First-principles data

InGaZnO4 with an amorphous structure, O atom (neighbours Ga at 1.88 Å (which has 5 O), Zn at 1.96 Å (4 O), In at 2.18 Å (5 O); 2.68 Å from the defect) at interstitial H (charge -1; as H on metal; nearest metals In at 1.9 Å, In at 1.9 Å, Ga at 2.8 Å, Ga at 2.8 Å and Zn at 3.2 Å)
functional: HSE06 on r²SCAN geometries
remark: such values missed their lab check; a learned potential made the glass; usually not the lowest form at this charge; includes a lasting rearrangement of the glass
C_Q(¹⁷O): 3.71 MHz
EFG asymmetry parameter η: 0.24

single Cl atom inserted into amorphous Ti42Si8N50, in one cell, at the highest saddle of the easiest endless path, with nearby atoms Si 2.16, Ti 2.23, Si 2.37, Ti 2.43, Ti 2.54 Å away, without zero-point energy
functional: r²SCAN
remark: not checked against measurements; a site's energy may be too low, if the glass itself settled; a most stable site has a host atom moved to another place, and a lower one may have been missed; for H in metallic glasses such barriers are mostly above the measured ones; a learned potential made the glass
diffusion energy barrier: 4.27 eV

the gas-phase protolysis Al(CH3)2Cl + HI → Al(CH3)ClI + CH4
functional: transition-state theory with Eckart tunneling on PW6B95-D3(BJ)//ωB97X-D3(BJ)
remark: the same calculation in ωB97M-V missed its lab check on rates
decadic logarithm of the reaction rate constant in cm³ per molecule per second at 100 °C in the high-pressure limit: -15.0
decadic logarithm of the reaction rate constant in cm³ per molecule per second at 200 °C in the high-pressure limit: -14.6
decadic logarithm of the reaction rate constant in cm³ per molecule per second at 300 °C in the high-pressure limit: -14.3
decadic logarithm of the reaction rate constant in cm³ per molecule per second at 400 °C in the high-pressure limit: -14.1

an isolated pair of neutral Kr and Te atoms, lowest electronic state found, classical scattering by the repulsive part of the potential, by centre-of-mass energy
functional: scalar-relativistic Hartree-Fock
remark: not checked against measurements
MTCS at 100 eV: 5.54 Å²
MTCS at 300 eV: 3.37 Å²
MTCS at 1000 eV: 1.84 Å²
MTCS at 3000 eV: 0.957 Å²

amorphous HfO2 with 6.7 OH groups/nm², F atom (bonded to C; one of 3 alike) of intact adsorbed CF3COOH, coverage 0.84 per nm²
functional: r²SCAN ΔSCF on r²SCAN+rVV10 geometries
remark: its lab check passed, but had no case like this; one small patch, and a learned potential made the glass; at best metastable, as a reacted form is lower; a bond of the surface opens
F 1s XPS peak position on a binding-energy scale zeroed at the adsorbate-free surface's vacuum level and calibrated with one measured line: 692.56 eV

EtCp-covered Ir(211), 1.09 nm² cell
functional: rev-vdW-DF2
remark: not checked against measurements
adsorbate formation energy averaged over the layer, 0.9 nm⁻², with chemical potentials set by CH4(g) and H2(g): 4.07 eV
adsorbate formation energy averaged over the layer, 1.8 nm⁻², with chemical potentials set by CH4(g) and H2(g): 4.20 eV
adsorbate formation energy averaged over the layer, 2.7 nm⁻², with chemical potentials set by CH4(g) and H2(g): 4.48 eV

bare ruthenium(0001), reaction [C2H3O2]* + Hf(NO3)4 → NO3* + [C2H3O2]Hf(NO3)3* at a full inhibitor layer of acetic acid (bound by AcOH → C2H3O2* + ½ H2; 7.6 per nm²), 1.57 nm² cell, gas at 10 Pa
functional: transition-state theory on optB88-vdW//r²SCAN+rVV10
remark: not checked against measurements; an inhibitor lifts off the surface, over an unknown barrier; an unconfirmed saddle; the adsorbed precursor is ionized, so this holds only at about one per cell; with estimated vibrations
lg(k/s⁻¹) for the reaction starting from the adsorbed state, 250 °C: 5.6

α-cristobalite SiO2(101) with 4.9 single silanols per nm², surface O atom (bonded to H and Si, and to Al of the adsorbate; level with the adsorbate-free surface's top heavy atom) beside the adsorbed product of the step O-AlCl2* + H2O → O-AlCl(OH)* + HCl (earlier: AlCl3 monomer binds at O-H and loses Cl as HCl), coverage 0.61 per nm²
functional: PBEsol ΔSCF on r²SCAN+rVV10 geometries
remark: its lab check passed, but had no case like this; the product may have lower forms
O 1s XPS peak position on a binding-energy scale zeroed at the adsorbate-free surface's vacuum level and calibrated with one measured line: 540.21 eV
binding energy offset of the oxygen 1s photoemission peak from the substrate's own peak: 2.27 eV

gas-phase dissociation 1-C4F8 → CF2CFCF2CF2 + F, parent molecule: octafluoro-1-butene
functional: PBE0-D3(BJ)//ωB97X-D3(BJ)
remark: not checked against measurements
BDE(0 K): 5.17 eV

gaseous MoCl5(NMe3), name: pentachloro(trimethylamine)molybdenum
functional: ωB97X-D3(BJ)
zero-point energy: 3.609 eV

zinc blende BAs, Co substitutional on B (Co_B), charge -1, 3 unpaired electrons, no free-carrier scattering, 1e20 defects/cm³
functional: PBEsol (partly with r²SCAN force constants) + T-matrix and Boltzmann transport
remark: the same calculation in r2SCAN missed its lab check on dopants that give free carriers; leaves out scattering by the defect's spin or reorientation; from a small supercell, whose images affect the defect strongly
phonon thermal conductivity kph at 300 K for a Casimir length of 20 nm: 18.2 W/mK
phonon thermal conductivity kph at 300 K for a Casimir length of 100 nm: 48.4 W/mK
phonon thermal conductivity kph at 300 K for a Casimir length of 1000 nm: 96.3 W/mK

trisilylamine adsorbed on bare anatase TiO2(101), coverage 0.86 per nm², intact
functional: r²SCAN+rVV10
remark: at best metastable, as a reacted form is lower in r2SCAN+rVV10
shortest H-Ti bond length between adsorbate and surface: 2.20 Å
largest change in Si-H bond length on adsorption: 0.020 Å
largest change in Si-N bond length on adsorption: 0.014 Å

the gas-phase reaction SiH3(NCO) → SiH2 + HNCO
functional: ωB97M(2)//PBE0-D3(BJ)
remark: not checked against measurements
reaction enthalpy change, ΔH_rxn (298 K): 310.3 kJ mol⁻¹

molybdenite (MoS2) (P63/mmc), H-O pair (H_i–O_S), 2H polytype, at the measured lattice, charge +1, atom: O with 1 H at 0.98 Å, 3 Mo at 2.17 Å and 1 S at 2.76 Å, part of the defect
functional: PBEsol ΔSCF on r²SCAN geometries
remark: such values missed their lab check
ΔEB(O 1s) relative to O_S (q = 0): 2.70 eV

amorphous HfO2 on an amorphous InGa3Zn2O8 substrate, O atom (bonded to 2 Ga at 1.93 to 2.00 Å, 1 Zn at 1.97 Å and 1 In at 2.36 Å; 2.4 Å from the defect's centre; 4.7 Å into the amorphous InGa3Zn2O8 from the interface) at an O vacancy (charge 0; 4.1 Å into the amorphous InGa3Zn2O8 from the interface) in a stack
functional: r²SCAN ΔSCF on HSE06 geometries
remark: atoms' shifts narrowly missed their lab check; one small model of the interface; includes a wider rearrangement of the stack
ΔEB(O 1s) relative to the same atom in the defect-free system: 0.13 eV

zircon (ZrSiO4), Er substitutional on Zr (Er_Zr), in the growth that favours it most, with chemical potentials relative to the elements of -8.44 eV for Er and -9.29 eV for Zr
functional: r²SCAN with HSE06 band edges + a polaron self-interaction correction
remark: the guest's 4f shell is frozen; not checked against measurements
E_form at the VBM (q = 0): 2.07 eV

Cu + Tc system (two neutral atoms in free space), lowest electronic state found
functional: scalar-relativistic r²SCAN
HOMO level at 0.3 Å separation: -3.16 eV
HOMO level at 0.35 Å separation: -4.20 eV
HOMO level at 0.4 Å separation: -3.96 eV
HOMO level at 0.45 Å separation: -4.26 eV
HOMO level at 0.5 Å separation: -4.42 eV
HOMO level at 0.6 Å separation: -4.64 eV

gas-phase reaction Cu(hfac)2 → Cu(hfac) + hfac, hfac: hexafluoroacetylacetonate
functional: optB88-vdW//PBE0-D3(BJ)
remark: not checked against measurements
molar enthalpy of reaction at 298 K: 306.7 kJ mol⁻¹

gas-phase dissociation LaCl2(OiPr)⁻ → LaCl2⁻ + OiPr
functional: ωB97M-V//ωB97X-D3(BJ)
remark: not checked against measurements
E_diss at 0 K: 4.75 eV

amorphous ternary oxide containing indium and gallium in a mole ratio of 1 to 1, Ga atom (bonded to 5 O; to 4 O without the defect; 2.58 Å from the defect) at interstitial H (charge -1; as H on metal; nearest metals In at 1.9 Å, In at 2.0 Å, Ga at 2.6 Å, In at 2.9 Å and Ga at 3.4 Å)
functional: r²SCAN
remark: not checked against measurements; a learned potential made the glass; usually not the lowest form at this charge; includes a lasting rearrangement of the glass; without the cell's charged background, about 0.2 eV higher per unit of positive charge; with the core hole its sign may differ
Ga 1s binding energy shift without final-state effects, relative to the Ga average in the defect-free film: 0.24 eV
initial-state contribution to the Ga 1s binding energy shift, referenced to the same atom with no defect present: 0.27 eV

gas-phase dissociative electron attachment e⁻ + Fe(acac)2 → Fe(acac)⁻ + acac, acac: acetylacetonato
functional: r²SCAN-D4//ωB97X-D3(BJ)
remark: not checked against measurements
thermochemical threshold at 0 K: 4.18 eV

RbTaO3 (Amm2)
functional: PBEsol
remark: the same calculation in r2SCAN+rVV10 missed its lab check; a very soft mode makes the permittivity uncertain along one axis; functionals disagree over twofold along one direction; functionals disagree on whether it's polar; the cell is polar, so this may be a frozen ferroelectric's response; its symmetry isn't settled; one mode may be slightly unstable; the soft mode is very sensitive to the pseudopotentials
total (electronic + ionic) dielectric constant (at 0 K): 4060.0

gas-phase electron-impact dissociative ionization TiFCl3 + e⁻ → F⁺ + TiCl3 + 2e⁻
functional: r²SCAN-D4//ωB97X-D3(BJ)
remark: not checked against measurements
thermochemical threshold at 0 K: 23.29 eV

inward transport of atomic carbon at the silicon-terminated (111) facet of TiSi2 in the C54 structure, axes a < b < c, 1.5 C atoms/nm², from its most stable site on the surface to that up to 2.15 Å deep
functional: BEEF-vdW on rescaled rev-vdW-DF2 geometries
remark: not checked against measurements; the clean surface is partly reconstructed; a host atom moved far off its site
Ea (overall, without ZPE): 1.47 eV

N(CH3)2 adsorbed on Si/Ti-terminated Ti5Si3(0001), 1.44 nm² cell
functional: optB88-vdW//rev-vdW-DF2
remark: not checked against measurements; its magnetic state may differ from rev-vdW-DF2's; the program warned about an electronic state
E_f/adsorbate (mean) at 1.4 per nm², gas references CH4, NH3 and H2: 0.21 eV
E_f/adsorbate (mean) at 2.1 per nm², gas references CH4, NH3 and H2: 0.28 eV
E_f/adsorbate (mean) at 2.8 per nm², gas references CH4, NH3 and H2: 0.41 eV
E_f/adsorbate (mean) at 3.5 per nm², gas references CH4, NH3 and H2: 0.51 eV
E_f/adsorbate (mean) at 5.6 per nm², gas references CH4, NH3 and H2: 1.09 eV

wurtzite GaN(0001) sandwiched between short-circuited Zr-terminated ZrB2(0001) electrodes, 8 cation planes thick, AlB2-type ZrB2 strained to fit the film, abrupt single-domain model
functional: RPBE on r²SCAN+rVV10 geometries
remark: not checked against measurements; carriers spilled into the film in r2SCAN+rVV10, so barriers and fields reflect a pinned band edge, not the interface
Ez in the film (+z along the out-of-plane polarization): 8.0 MV/cm

Cu(100) with adsorbed BCl3 and no other surface species or termination layer, coverage 0.99 per nm², intact
functional: r²SCAN+rVV10
Bader charge on the adsorbate (net, positive for electron loss): -0.64 e
Δφ upon adsorption: 0.06 eV

Ge(100)-(2×1):H with one H per dimer atom, PH3 adsorbed, 1.28 nm² cell
functional: optB88-vdW//r²SCAN+rVV10
remark: not checked against measurements
molecular adsorption energy, E(surface + molecule) − E(surface) − E(molecule): -0.27 eV

EtCOOH adsorbed on bare α-Al2O3(0001), coverage 0.73 per nm², intact
functional: r²SCAN+rVV10
remark: at best metastable, as a reacted form is lower in r2SCAN+rVV10
energy cost of deforming the surface to its adsorbed geometry: 0.37 eV
adsorbate deformation energy: 0.15 eV
interaction energy (E_int) of the distorted fragments, adsorbate and surface: -2.29 eV
adsorption energy contribution from nonlocal vdW correlation: -0.29 eV

the product complex of the gas-phase reaction Al(CH3CH(CH3)O)(CH3)2 + Si(OH)2(OSiH3)2 → Al(OSi(OH)(OSiH3)2)(CH3)2 + CH3CH(CH3)OH, singlet; second reactant: a molecular model of a geminal silanol; surface modeled: silica
functional: ωB97X-D3(BJ)
r(H–O) for the bond made in the reaction: 0.99 Å
bond order (Mayer) of the H–O bond formed on going from reactants to products: 0.88

amorphous InGaZnO_x (In/Ga/Zn molar ratio 2/3/1), H atom (neighbours Zn at 1.76 Å (which has 5 O); nearest O at 2.26 and 2.46 Å) with the most spin in its sphere at interstitial H (charge 0; as H on metal; nearest metals Zn at 1.8 Å, Ga at 2.6 Å, Ga at 2.7 Å, Ga at 2.9 Å and Zn at 3.1 Å)
functional: LAK on r²SCAN geometries
remark: a learned potential made the glass; this form is never the stable one in HSE06
one-third of the trace of the ¹H hyperfine tensor: 1035 MHz
¹H HFCC (smallest-magnitude principal component): 1031 MHz
principal value of A(¹H) with the second-largest magnitude: 1035 MHz
¹H HFCC (largest-magnitude principal component): 1039 MHz

Ir(C2H4)F5(ads) → IrF5(ads) + C2H4(ads) on mixed-terminated (Al/Ir) IrAl(110)
functional: harmonic transition-state theory on r²SCAN+rVV10//rev-vdW-DF2
remark: the same calculation in rev-vdW-DF2 missed its lab check on barriers; only an estimate, as no saddle converged
log10(k1/s⁻¹), forward step, T = 200 °C: 10.2
log10(k1/s⁻¹), forward step, T = 300 °C: 10.9
log10(k1/s⁻¹), forward step, T = 400 °C: 11.5
lg(k_rev/s⁻¹) at 300 °C, site-normalised, unit coverages: 0.6